## amorphous indium zinc oxide with an atomic In:Zn ratio of 2:1, O atom (bonded to 3 In; 2.65 Å from the defect) at an O vacancy holding one H (charge +1; as H on metal; the missing O was bonded to 4 In; nearest metals In at 1.9 Å, In at 2.4 Å, In at 2.4 Å, In at 2.8 Å and Zn at 3.5 Å)
HSE06 on r2SCAN geometries results
remark: such values missed their lab check; a learned potential made the glass
¹⁷O NMR quadrupolar coupling parameter C_Q: 4.54 MHz

## initially bare Nb(110), after adsorbing 3.3 I per nm², 0.92 nm² cell
r2SCAN+rVV10 results
N_broken (back bonds, per cell): 0

## hydroxylated monoclinic HfO2(001), with 7.6 bridging OH per nm², Ta atom (in C12H29N3Ta; bonded to 3 N, and to 3 O of the surface) of the adsorbed product of the step O-H* + Ta(NtBu)(NEt2)3 → O-Ta(NtBu)(NEt2)2* + HNEt2, coverage 0.95 per nm²
r2SCAN ΔSCF on r2SCAN+rVV10 geometries results
remark: not checked against measurements; the product may have lower forms; less sure for a transition metal in a compound
core-level Ta 4f7/2 binding-energy shift (relative to Ta bonded to 4 N in gaseous Ta(NtBu)(NEt2)3): 0.48 eV
initial-state part of the Ta 4f7/2 shift (relative to Ta bonded to 4 N in gaseous Ta(NtBu)(NEt2)3): 1.30 eV
final-state (screening) part of the Ta 4f7/2 shift (relative to Ta bonded to 4 N in gaseous Ta(NtBu)(NEt2)3): -0.82 eV

## amorphous In-Ga-Zn oxide (In:Ga:Zn = 1:2:1), O atom (bonded to 1 In and 3 Zn at 1.92 to 2.18 Å), defect-free, quenched sample 7
DFT-r2SCAN results
remark: such values missed their lab check; a learned potential made the glass
¹⁷O NMR quadrupolar coupling parameter C_Q: -2.51 MHz
η_Q: 0.34

## a-InGaZnO (In:Ga:Zn = 5:1:3), O atom (bonded to 2 In and 2 Zn; 3.41 Å from the defect) at an O vacancy (charge +2; the missing O was bonded to 2 In and 2 Zn; nearest metals Zn at 1.8 Å, Zn at 2.0 Å, In at 2.4 Å, In at 2.4 Å and Ga at 3.1 Å)
DFT-r2SCAN results
remark: not checked against measurements; a learned potential made the glass; includes a lasting rearrangement of the glass; without the cell's charged background, about 0.2 eV higher per unit of positive charge; with the core hole its sign may differ
O 1s BE shift (initial state only) vs. mean O BE of the defect-free film: -0.10 eV
change in the atom's initial-state O 1s binding energy on introducing the defect: -0.01 eV

## α-cristobalite SiO2(101) with 4.9 single silanols per nm², reaction O-AlMe2* + H2O2 → O-AlMe(OOH)* + CH4 (co-reactant's ligand exchange; following O-H* + AlMe3 → O-AlMe2* + CH4; the grafted Al is bonded to one O and one OH of the surface), 1.63 nm² cell
HSE06-D3(BJ)//r2SCAN+rVV10 results
remark: not checked against measurements; includes a rearrangement after desorption
energy required to desorb the gaseous product: -0.14 eV

## diffusion of sulfur along a Σ7 (321)[1̄11] symmetrical tilt grain boundary in face-centered cubic iridium
RPBE results
remark: the same calculation in r2SCAN missed its lab check
migration energy of the substitutional sulfur–iridium vacancy complex along [1̄11]: 1.57 eV
migration energy of the substitutional sulfur–iridium vacancy complex along [14̄5]: 1.72 eV
migration activation energy E_m of interstitial(cy) S parallel to [1̄11]: 1.06 eV
migration activation energy E_m of interstitial(cy) S parallel to [14̄5]: 1.45 eV

## bare β-Ga2O3(010), ordered monolayer of the amine C8H19N (R-NH2 → RNH2*, R = octyl)
r2SCAN+rVV10 on rev-vdW-DF2 geometries results
remark: not checked against measurements; the uncoated surface has a lower, rebuilt form; a small difference, which magnifies errors; at one density or more, includes a rearrangement of the surface
ΔE per added molecule (1.46 → 2.91 molecules/nm², ΔE < 0 favorable): -2.0 eV
ΔE per added molecule (2.91 → 4.37 molecules/nm², ΔE < 0 favorable): -2.0 eV

## reconstructed clean C54-TiSi₂(001) after adsorption of 7.7 Br per nm², reaction Br(g) → Br(surface), 1.57 nm² supercell
RPBE//r2SCAN+rVV10 results
remark: not checked against measurements; a rebuilt layer, which a real surface needn't reach
mean ΔE_rxn from zero up to this coverage: -2.63 eV

## bare Mo(110) surface, ordered monolayer of C6H6O (R-OH → RO* + ½ H2, R = phenyl), packing density 4.77 molecules/nm², 2 per supercell
BEEF-vdW on rev-vdW-DF2 geometries results
remark: not checked against measurements
average reaction energy per adsorbate (uncoated surface and gas as reference, negative = favourable): -1.58 eV
WF of the uncoated surface: 4.80 eV

## a-InGaZnO (In:Ga:Zn = 4:1:1), O atom (bonded to 2 In, 1 Ga and 1 Zn; 2.77 Å from the defect) at an O vacancy with one H 4.2 Å away (charge -1; as H on metal; the missing O was bonded to 1 In and 2 Ga; the metals nearest to the vacant site are Zn at 1.7 Å, In at 1.8 Å, In at 2.3 Å, In at 2.4 Å and Ga at 3.5 Å)
DFT-r2SCAN results
remark: such values missed their lab check; a learned potential made the glass; metals trap two of the electrons, and in HSE06 such forms are almost never as stable as charge +1
¹⁷O NMR quadrupolar coupling parameter C_Q: 3.20 MHz
η_Q: 0.63

## amorphous In-Ga-Zn oxide (In:Ga:Zn = 1:4:1), O atom (bonded to 2 Ga and 1 Zn; 3.98 Å from the defect) at an O vacancy holding two H (charge 0; as two H on metals; the missing O was bonded to 1 In, 1 Ga and 1 Zn; nearest metals Ga at 1.7 Å, Zn at 2.1 Å, In at 2.3 Å, Ga at 3.3 Å and Ga at 3.7 Å)
HSE06 on r2SCAN geometries results
remark: such values missed their lab check; a learned potential made the glass; the sign means little, as η is near 1
¹⁷O NMR quadrupolar coupling parameter C_Q: 5.43 MHz

## Al₀.₂₅Ga₀.₇₅N capped with Si₃N₄ on its polar surfaces, Si atom (bonded to 4 N at 1.66 to 1.86 Å; 3.1 Å from the defect's centre; 3.2 Å into the amorphous Si3N4 from the interface at the metal face (0001) of Al0.25Ga0.75N) at an N vacancy (charge +3; 5.3 Å into the amorphous Si3N4 from the interface at the N face (000-1) of Al0.25Ga0.75N) in a stack
HSE06 ΔSCF results
remark: atoms' shifts narrowly missed their lab check; one small model of the interface; includes a wider rearrangement of the stack; atoms move off their sites; the frozen core made Si's shifts 12% too large in test molecules
Si 2p core-level shift (CLS) referenced to the same atom in the defect-free cell: 1.31 eV

## tetragonal zirconium silicate (ZrSiO₄) (I4₁/amd, tetragonal), Si-site In (In_{Si})
DFT-r2SCAN results
remark: this charge state isn't settled
In site-projected magnetic moment inside the PAW augmentation sphere, defect charge +2: 0.00 Bohr magnetons

## borosilicate glass with a 4:15 molar ratio of boron to silicon (model composition Si₃₀B₈O₇₂), one HF molecule, most stable site in a single supercell, center 2.7 Å from the nearest unperturbed host atom, shortest guest–host distance d(H–O) = 1.73 Å
rev-vdW-DF2 on r2SCAN+rVV10 geometries results
remark: not checked against measurements; the glass is a bond-switching model
incorporation energy relative to the isolated gas species (negative if bound): -0.48 eV

## diamond cubic silicon (Fd3̄m, cubic), substitutional S atom neighboring Cl in an interstitial position (S_{Si}–Clᵢ), most favourable atomic arrangement for each defect charge
DFT-HSE06 results
minimum principal component of the elastic dipole tensor for q = 0 (positive = expansive): 4.3 eV
intermediate principal elastic dipole component, charge 0 (sign convention: positive = expansive): 8.4 eV
P_1 in the 0 charge state (elastic dipole principal values ordered P_1 ≥ P_2 ≥ P_3, positive for dilatation of the crystal): 24.8 eV

## aqueous-phase silicon–carbon bond oxidation of Si(OH)₂F-CH₃ (a model cluster for a low-dielectric-constant organosilicate) with H₂O₂ as the oxidant, 3 more waters included explicitly, 1 mol dm⁻³ etchant, oxidation proceeds stepwise
LC-ωPBE-D3(BJ)/SMD//B3LYP-D4 results
remark: this method missed its lab check
G(reactant complex) − G(separated reactants) at 25 °C: 23.3 kJ/mol
ΔG of the adduct intermediate with respect to the separate reactants at 25 °C: 81.8 kJ/mol
Gibbs energy of the second transition state relative to the separated reactants (C-O forms, Si-C breaks and O-O breaks, 25 °C): 182.9 kJ/mol
G_rel of the product complex (25 °C, reference: infinitely separated reactants): -312.4 kJ/mol

## reaction Al(CH3)3* → Al(CH3)2* + CH3* on Al/Ni-terminated NiAl(110) precovered with 2.4 dmap per nm², 1.64 nm² cell, dmap: 1-dimethylamino-2-propoxide
rev-vdW-DF2 results
remark: this method missed its lab check on clean surfaces' barriers; the layer has a lower arrangement that the search missed; the saddle has no imaginary mode on a rigid slab; it binds differently on the clean surface; the clean surface's cell may differ in width
E_TS(covered) − E_TS(clean), both relative to the gas phase: 0.65 eV

## WCl₄F₂ + HF → WCl₃F₃ + HCl (gas-phase protonolysis)
transition-state theory with Eckart tunneling on PBE0-D3(BJ)//ωB97X-D3(BJ) results
remark: the same calculation in ωB97M-V missed its lab check on rates
log10 rate constant (cm3 molecule-1 s-1, 100 °C, high-P limit): -22.9
log10 rate constant (cm3 molecule-1 s-1, 200 °C, high-P limit): -20.8
log10 rate constant (cm3 molecule-1 s-1, 300 °C, high-P limit): -19.4
log10 rate constant (cm3 molecule-1 s-1, 400 °C, high-P limit): -18.4

## initially bare W(110), after adsorbing 3.5 I per nm², reaction 1/2 I2(g) → I(surface), 0.85 nm² cell
rev-vdW-DF2//r2SCAN+rVV10 results
remark: r2SCAN+rVV10 missed its lab check
mean ΔE_rxn from zero up to this coverage: -2.48 eV
average reaction energy from 1.2 per nm² to this coverage: -2.48 eV

## trigonal ditantalum nitride (Ta₂N) (P3̄m1, trigonal), isolated [0001] wire in vacuum, 1.02 nm in diameter,, 30 atoms per unit cell, composition Ta₂₀N₁₀
PBEsol + non-self-consistent spin-orbit coupling on rescaled r2SCAN geometries results
remark: functionals differ widely on its moments; run without spin, though it may be magnetic
density of states at the Fermi level: 0.965 states/(eV atom)

## VC (Fm-3m), in tension along [100], other stresses relaxed
DFT-r2SCAN results
remark: not checked against measurements; in r2SCAN an instability sets in before the peak
engineering tensile strain at peak stress: 17.5 %

## the gas-phase ion-pair formation e⁻ + MgH(NEt2) → MgH⁻ + NEt2⁺ (rearranged) + e⁻
ωB97M-V//ωB97X-D3(BJ) results
remark: not checked against measurements
thermodynamic energy threshold E_thr at 0 K: 7.35 eV

## reaction Rh(acac)3(g) + 69/2 O3(g) → Rh(s) + 15 CO2(g) + 69/2 O2(g) + 21/2 H2O(g), acac: acetylacetonate
ωB97M-V with measured sublimation enthalpies results
remark: this method missed its lab check
enthalpy of reaction at 298 K: -139.97 eV

## amorphous In-Ga-Zn oxide (In:Ga:Zn = 2:1:3), O atom (bonded to 1 Ga and 3 Zn; 3.02 Å from the defect) at interstitial H (charge +1; as a hydroxyl; nearest metals Zn at 2.6 Å, Ga at 2.8 Å, In at 2.8 Å, In at 2.8 Å and Ga at 2.9 Å)
LAK on r2SCAN geometries results
remark: such values missed their lab check; a learned potential made the glass; includes a lasting rearrangement of the glass
¹⁷O NMR quadrupolar coupling parameter C_Q: -1.69 MHz

## Mn-doped Si (Fd-3m, 3.12 at.% substitutional Mn, 1.5×10²¹ cm⁻³), neutral dopants on a regular lattice, r2SCAN cell of the dopant-free crystal
DFT-r2SCAN results
remark: not checked against measurements
calculated band gap change due to dopant-induced lattice strain alone: 0.009 eV

## clean GaN(101̄0) surface, ordered monolayer of the alcohol C4H10O (R-OH → RO* + H*, R = butyl, H* on a surface anion), packing density 4.06 molecules/nm², 2 per supercell
optB88-vdW on rev-vdW-DF2 geometries results
remark: this kind of calculation missed its lab check; such changes were mostly too negative
work function change upon coating (vacuum level shift, no band bending): -0.36 eV

## a shorted capacitor of polar (Pca21) ZrO2 (001) between Ti-ended TiN(111) electrodes, 8 cation planes thick, rock-salt TiN strained to fit the film, abrupt single-domain model, polarization counted from cubic fluorite, with 1/2 O added for each outermost cation at its top interface, polarized away from the top interface, at the interface that the polarization points away from
r2SCAN+rVV10 results
remark: not checked against measurements
areal density of O(film)–Ti(electrode) contacts: 33.8 per nm²
minimum d(O–Ti) across the interface (film O, electrode Ti): 2.07 Å
mean contact distance d(O_film–Ti_electrode): 2.17 Å
areal density of Zr(film)–Ti(electrode) contacts: 23.8 per nm²
minimum d(Zr–Ti) across the interface (film Zr, electrode Ti): 2.99 Å
mean contact distance d(Zr_film–Ti_electrode): 3.44 Å

## amorphous gallium zinc oxide with an atomic Ga:Zn ratio of 5:1, O atom (bonded to 3 Ga at 1.86 to 1.92 Å), no defects, quench #7
DFT-r2SCAN results
remark: such values missed their lab check; a learned potential made the glass
¹⁷O NMR quadrupolar coupling parameter C_Q: 5.08 MHz
η_Q: 0.65

## alpha-bismuth selenide, Bi-site Zr (Zr_{Bi})
r2SCAN+rVV10 with HSE06 band edges + a hydrogenic model with r2SCAN's band mass results
remark: spin-orbit coupling matters here, and is left out; less sure for a partly filled d or f shell; this method missed its lab check
E(0/+) - E_VBM: 0.81 eV
E_CBM - E(0/+): 0.00 eV

## amorphous indium gallium oxide with an atomic In:Ga ratio of 1:1, Ga atom (with a share of the trapped electrons; neighbours O at 1.89, 1.92 and 1.94 Å; nearest metal In at 2.60 Å; 1.66 Å from the defect) at an O vacancy with one H 2.1 Å away (charge -1; as H on metal; the missing O was bonded to 3 Ga; the metals nearest to the vacant site are Ga at 1.7 Å, In at 1.7 Å, Ga at 2.7 Å, Ga at 3.3 Å and Ga at 3.4 Å)
DFT-r2SCAN results
remark: not checked against measurements; a learned potential made the glass; metals trap two of the electrons, and in HSE06 such forms are almost never as stable as charge +1; includes a lasting rearrangement of the glass; without the cell's charged background, about 0.2 eV higher per unit of positive charge; with the core hole its sign may differ
Ga 1s BE shift (initial state only) vs. mean Ga BE of the defect-free film: 0.37 eV
change in the atom's initial-state Ga 1s binding energy on introducing the defect: -0.09 eV

## amorphous Ga-Zn oxide (Ga:Zn = 2:1), Zn atom (neighbours O at 1.93, 1.97 and 2.05 Å; H at 1.63 Å; nearest metal Ga at 2.71 Å; 1.63 Å from the defect) at interstitial H (charge -1; as H on metal; nearest metals Zn at 1.6 Å, Ga at 1.9 Å, Ga at 2.9 Å, Ga at 2.9 Å and Ga at 3.0 Å)
DFT-r2SCAN results
remark: not checked against measurements; a learned potential made the glass; usually not the lowest form at this charge; without the cell's charged background, about 0.2 eV higher per unit of positive charge; with the core hole its sign may differ
Zn 1s BE shift (initial state only) vs. mean Zn BE of the defect-free film: 0.00 eV
change in the atom's initial-state Zn 1s binding energy on introducing the defect: -0.77 eV